{"formula": "Cu3Ga8Pt", "sg": "P4/mmm", "case": "wavelength: 532, thickness: 10", "xc": "r²SCAN, for the best-conducting or the mean polarisation", "energy of the lowest plasmon for the best-conducting or the mean polarisation [eV]": 15.02}
{"formula": "HfSbV", "sg": "I4/mmm", "xc": "r2SCAN", "calculated band gap [eV]": 0.00}
{"formula": "GaMg2Pt", "sg": "P6_3/mmc", "xc": "r2SCAN", "net magnetic moment [μB/atom]": 0.00}
{"formula": "YCuPb", "sg": "P63mc", "xc": "phonons alone in PBEsol, at 300 K", "mean free path of electrons at 300 K [nm]": 27.5}
{"formula": "F8In4Si", "sg": "P-1", "xc": "r2SCAN", "density [g/cm³]": 4.84, "energy above competing phases [meV/atom]": 15, "cohesive energy [eV/atom]": 4.11}
{"formula": "CaSc2O4", "sg": "Pnma", "xc": "r2SCAN", "electronic permittivity": 4.22, "lowest optical vibration at Γ [cm⁻¹]": 106, "highest vibration at Γ, with the longitudinal shift [cm⁻¹]": 716, "mean frequency of the polar vibrations [cm⁻¹]": 235}
{"formula": "Be4BrF6I", "sg": "C2", "xc": "r2SCAN", "density [g/cm³]": 2.91, "energy above competing phases [meV/atom]": 28, "cohesive energy [eV/atom]": 4.75}
{"formula": "P2Sr2Zn", "sg": "Pmmn", "xc": "HSE06", "formation energy [eV/atom]": -1.04}
{"formula": "O6SbSiTl", "sg": "P-31c", "xc": "r2SCAN", "volume [Å³/atom]": 11.3}
{"formula": "IKO3", "sg": "R3c", "xc": "r2SCAN", "net magnetic moment [μB/atom]": 0.00}
{"formula": "TaRh2B2", "sg": "Cc", "xc": "r2SCAN", "density [g/cm³]": 12.07, "energy above competing phases [meV/atom]": -9, "cohesive energy [eV/atom]": 6.87, "states at Fermi level [per eV per atom]": 0.34}
{"formula": "As2IrLi", "sg": "Pnnm", "xc": "r2SCAN", "net magnetic moment [μB/atom]": 0.00}
{"formula": "BiTe", "sg": "P-3m1", "experiment": "density = 8.16 g/cm³ (tsumoite, measured specific gravity)", "xc": "PBEsol", "density [g/cm³]": 8.31, "states at Fermi level [per eV per atom]": 0.02}
{"formula": "AgI4Sb", "sg": "C2/m", "xc": "HSE06+D3", "net magnetic moment [μB/atom]": 0.00}
{"formula": "Au3Cl6Sc", "sg": "P-31c", "xc": "r²SCAN+rVV10", "formation energy [eV/atom]": -1.15}
{"formula": "B4CZr3", "sg": "P6_3/mmc", "xc": "r2SCAN", "net magnetic moment [μB/atom]": 0.00}
{"formula": "CuAl8", "sg": "I4/mmm", "xc": "r2SCAN", "calculated band gap [eV]": 0.00}
{"formula": "HfN2Zn", "sg": "P3m1", "xc": "DD-r²SCANH with spin-orbit coupling", "excess of the least direct gap over the band gap by DD-r2SCANH [eV]": 0.37}
{"formula": "Cs2GeS4Zn", "sg": "C2", "xc": "DD-RSH-CAM with spin-orbit coupling", "calculated excess of the least direct gap over the band gap by DD-RSH-CAM [eV]": 0.02}
{"formula": "HMgRh", "sg": "P4/mmm", "xc": "r²SCAN+rVV10, for the best-conducting or the mean polarisation", "energy of the lowest plasmon for the best-conducting or the mean polarisation [eV]": 16.10}
{"formula": "AsAu2Ba2Si", "sg": "P-6m2", "xc": "r2SCAN", "net magnetic moment [μB/atom]": 0.00}
{"formula": "Cl6Na2Pt", "sg": "R-3", "xc": "r²SCAN+rVV10", "volume [Å³/atom]": 23.2}
{"formula": "Be3O18Si6Y2", "sg": "P6/mcc", "xc": "r2SCAN", "volume [Å³/atom]": 13.1}
{"formula": "CF2KO3Y", "sg": "R3m", "case": "gap: HSE06", "xc": "the Bethe-Salpeter equation (on r²SCAN's bands)", "binding energy of the lowest singlet exciton by the Bethe-Salpeter equation [eV]": 2.847, "height of the first bright exciton above the lowest singlet [meV]": 1351, "separation of the lowest singlet from the first that isn't dark [meV]": 167, "total oscillator strength of the first bright exciton [per nm³]": 4.54, "best-polarised oscillator strength of the first bright exciton [per nm³]": 6.8, "height of the lowest singlet exciton above the lowest triplet [meV]": 261.9}